Computed values

Calculations on LiRh3 (Imm2) (structure optimized with r2SCAN, axes chosen so that b > c > a) with r2SCAN+SOC yield a mean Fermi velocity of 5.66 ×10⁵ m/s.
Calculations on an O atom (bonded to 1 In and 2 Zn; 3.16 Å from the defect) at an O vacancy holding one H (charge -1; as H on metal; the missing O was bonded to 1 In and 3 Zn; nearest metals Zn at 1.7 Å, Zn at 1.9 Å, Zn at 2.6 Å, In at 3.1 Å and Ga at 3.3 Å) in amorphous InGaZnO4 with r2SCAN (remark: not checked against measurements; a learned potential made the glass; metals trap two of the electrons, and in HSE06 such forms are almost never as stable as charge +1; without the cell's charged background, about 0.2 eV higher per unit of positive charge; with the core hole its sign may differ) yield an initial-state O 1s binding-energy shift (relative to its element's mean in the defect-free film) of -0.71 eV and an initial-state O 1s binding-energy shift (relative to the same atom without the defect) of -0.02 eV.
Calculations on a free-standing (100) film of 6 cation layers cut from polar orthorhombic (Pca21) Hf0.5Zr0.5O2 (polar axis c, Hf and Zr in alternate planes, 1×2 cell, bare, doped with 2 N for O and 1 O vacancy per 51 Å² cell, dopants in the second cation layer at the face with the lower vacuum level before doping) with PBEsol on r2SCAN+rVV10 geometries (remark: not checked against measurements) yield a solution energy (taking up NH3 and giving off H2O) of 2.722 eV per N and a change on doping in the vacuum-level step (face with the higher vacuum level before doping minus face with the lower vacuum level before doping) of -0.17 eV.
Calculations on the etch step (*O)2Si(OH)2 + SF4(g) → (*O)2SiF(OH) + SF3(OH)(g) (SF4 replacing OH) on α-quartz SiO2(0001) with 9.7 geminal silanols per nm² (1.44 nm² cell) with ωB97M-V//r2SCAN+rVV10 (remark: r2SCAN+rVV10 missed its lab check on barriers) yield an activation barrier (from the adsorbed state) of 1.01 eV, a transition-state energy (relative to the separated reactants) of 0.71 eV, a reverse barrier (from the adsorbed products) of 0.94 eV and an overall barrier (largest rise from any state to a later one, desorption included) of 1.01 eV.